Computed values

When Os2Sc (space group P63/mmc, No. 194) is calculated with DFT-PBE, the volume is 16.8 Å³/atom. We ran DFT-PBEsol on Ca2SbTaO6 (space group I4/m, No. 87) and found that its volume is 13.7 Å³/atom.